Calculated properties

According to r2SCAN ΔSCF on r2SCAN+rVV10 geometries, a surface Zn atom (bonded to 3 O, and to Cl of the adsorbate; 1.7 Å below the adsorbate-free surface's top heavy atom) beside intact adsorbed MoO2Cl2 on bare amorphous InGaZnO$_4$ substrate (coverage 0.86 per nm²) (remark: its lab check passed, but had no case like this; one small patch, and a learned potential made the glass; partly dissociated, with a bond stretched by over 18%; at best metastable, as a reacted form is lower) has a Zn 2p3/2 binding energy shift relative to the substrate peak of 0.63 eV, a ΔBE_initial(Zn 2p3/2) vs. substrate peak of 0.61 eV and a relaxation contribution to the Zn 2p3/2 chemical shift with respect to the substrate peak of 0.02 eV. At the PBEsol level, the band of the bend of OH bonded to two Hf (the highest in wavenumber of 4 such; one mode per cell) at the reacting site after the step O-H* + Hf(OMe)4 → O-Hf(OMe)3* + MeOH on hydroxylated (-111)-oriented monoclinic HfO$_2$ surface with 2.3 × 10¹⁴ terminal and 2.3 × 10¹⁴ bridging OH per cm² (1.3 nm² cell) (remark: not checked against measurements; the product may have lower forms) shows an infrared band strength per cell for out-of-plane polarisation of 2.4 km/mol. At the r2SCAN+rVV10 level, a 2-atom Sn cluster on Ru(0001) (lowest flat-lying form) shows a shortest Sn-Sn internuclear distance in the cluster of 3.14 Å, a distance to the nearest surface Ru atom of 2.72 Å, a Q$_{Bader}$ of the cluster of 0.64 e, a net spin magnetisation of the cluster by Hirshfeld partitioning of 0.0 μ_B and an adhesion energy from a single-point free-cluster reference at the supported geometry (positive if bound) of 7.40 eV. According to ωB97X-D3(BJ), gaseous CuCp(NH3)⁺ (doublet, cation of: ammine(cyclopentadienyl)copper) has a distance from the Cu centre to the nearest ligand C atom of 2.182 Å, a max. central atom-ligand distance d(Cu-C) of 2.271 Å, a distance between Cu and N of 1.977 Å and an angle subtended at Cu by the cyclopentadienyl ring centre and the N atom of 164 degrees. According to DD-r2SCAN, a Co atom occupying a Ga lattice site ($\mathrm{Co_{Ga}}$) in gallium nitride (in its lowest form at each charge) (remark: not checked against measurements) has a ΔV$_{rel}$ (q = -1, E$_F$ = E$_V$) of 2.1 Å^3, an Ω$_{rel}$ for q = -1 with E$_F$ at the conduction-band minimum of -3.9 Å^3, a gradient of formation energy against tensile biaxial strain, (001) plane, charge -1, p-type limit (E$_F$ at VBM) of -16 meV/% and a dE_f/dε (uniaxial stress ∥ [100], tensile ε > 0, q = -1, E$_F$ = E$_{VBM}$) of -5 meV/%. According to HISS, a Cd atom occupying a Si lattice site ($\mathrm{Cd_{Si}}$) in 4H-silicon carbide (on the hexagonal site of Si, net spin 2 μB at charge 0 and 1 μB at charge -1) has a mass-weighted atomic displacement between the relaxed 0 and -1 charge states of 1.00 amu^½ Å and a largest atomic displacement between the 0 and -1 charge states of 0.06 Å. According to PBEsol (partly with r2SCAN force constants) + T-matrix and Boltzmann transport, S on N's site in wurtzite AlN in P63mc (charge +1, no free-carrier scattering, 1e20 defects/cm³) (remark: the same calculation in r2SCAN missed its lab check on dopants that give free carriers; the defect's scattering is probably a little low) has a mean phonon relaxation rate due to defect scattering at 2 THz of 0.27 ns⁻¹, a mean phonon relaxation rate due to defect scattering at 3 THz of 2.2 ns⁻¹, a mean phonon relaxation rate due to defect scattering at 4 THz of 19 ns⁻¹, a mean phonon relaxation rate due to defect scattering at 6 THz of 140 ns⁻¹, a mean phonon relaxation rate due to defect scattering at 8 THz of 99 ns⁻¹ and a mean phonon relaxation rate due to defect scattering at 12 THz of 75 ns⁻¹. At the harmonic transition-state theory on optB88-vdW//rev-vdW-DF2 level, the reaction Ir(CH2CHCHCH2)(Cp)* + H* → Ir(CH2CHCHCH2)* + CpH* on Ir(111) (remark: the same calculation in rev-vdW-DF2 missed its lab check on barriers; the path may rise further; only an estimate, as no saddle converged) shows a base-10 logarithm of the per-site forward rate constant in s⁻¹ at 200 °C and unit coverages of 2.0, a base-10 logarithm of the per-site forward rate constant in s⁻¹ at 300 °C and unit coverages of 4.0, a base-10 logarithm of the per-site forward rate constant in s⁻¹ at 400 °C and unit coverages of 5.5 and a log10 of the reverse rate coefficient in s⁻¹ per surface site at 300 °C, for unit coverages of the reacting species of -17.1. At the optB88-vdW//rev-vdW-DF2 level, the reaction SiH2F* → SiHF* + H* on Si-terminated PtSi(011) (axes b < a < c) (remark: the same calculation in rev-vdW-DF2 missed its lab check) shows an energy barrier for the surface reaction from the adsorbed initial state of 0.50 eV. At the r2SCAN level, a Ga atom (bonded to 5 O; to 6 O without the defect; 2.21 Å from the defect) at an O vacancy holding two H (charge +2; as one H on metal and a hydroxyl; the missing O was bonded to 4 Ga; nearest metals Ga at 1.8 Å, Ga at 2.0 Å, Ga at 2.2 Å, Ga at 2.2 Å and Ga at 3.3 Å) in amorphous indium-gallium oxide (1:2 In:Ga) (remark: such values missed their lab check; a learned potential made the glass) shows a ⁷¹Ga quadrupole coupling C_Q (eQV_zz/h) of 19.6 MHz and a η (EFG) of 0.70. At the RPBE//rev-vdW-DF2 level, *CHC(O)O → *CHCO + *O over Cu(111) shows an energy barrier for the surface reaction from the adsorbed initial state of 0.43 eV. At the r2SCAN+rVV10 on r2SCAN geometries level, Rb dissolved interstitially in amorphous silicon nitride SiN:H with 20% H (Fermi level at mid-gap) (remark: not checked against measurements; the glass is a bond-switching model; the guest binds to a flaw of the glass in some cells) shows a charge state with the lowest formation energy of 1 e. At the ωB97M-V/C-PCM//B3LYP-D4 level, the breaking of the Al–O bond in the [Al(OH)$_3$-OSi(OH)$_3$]⁻ cluster model of aluminum silicate by aqueous OH⁻ (3 further explicit waters, etchant at 1 mol/L, hydrolysis) (remark: this method missed its lab check; continuum solvation is poor at so high a charge; includes the metal's uptake of water; the metal may hold too few waters; forms with a further bridge, which can be much lower, were left out) shows a Gibbs free energy of the reactant complex relative to the separated reactants at 25 °C of -3.9 kJ/mol, a Gibbs free energy of activation for Al–O bond cleavage at 25 °C relative to the separated reactants of 41.4 kJ/mol and a ΔG$_{PC}$ relative to isolated reactants (T = 25 °C) of 16.9 kJ/mol. According to rev-vdW-DF2//r2SCAN+rVV10, the etch step (*Si)(*SiH)SiF2 + H2O(g) → (*SiH)SiF2(OH) + *SiH (H2O breaking the Si-Si back bond; once the site has reacted with 1 HF) on Si(110), with one H on each top Si atom (1.25 nm² cell) (remark: r2SCAN+rVV10 missed its lab check on barriers; a higher saddle may lie on the way) has an activation energy from the adsorbed state of 0.83 eV, a transition-state energy minus the sum of the isolated reactant energies of 0.61 eV and a reverse barrier of 2.05 eV. At the harmonic transition-state theory on rev-vdW-DF2 level, the reaction Al(acac)(CH3)* → Al(acac)* + CH3* on Mo(321) (acac: acetylacetonate) (remark: this method missed its lab check on barriers) shows a log10(k$_1$/s⁻¹), forward step, T = 200 °C of 10.6, a log10(k$_1$/s⁻¹), forward step, T = 300 °C of 11.0, a log10(k$_1$/s⁻¹), forward step, T = 400 °C of 11.2 and a log10 of the reverse rate coefficient in s⁻¹ per surface site at 300 °C, for unit coverages of the reacting species of 5.5. According to r2SCAN+rVV10, one O atom on free-standing graphene with a single C vacancy (at the transition state for passing through) (remark: the top is no saddle, but the path's highest minimum) has a magnetic moment from the integrated net spin density of 0.00 μ_B.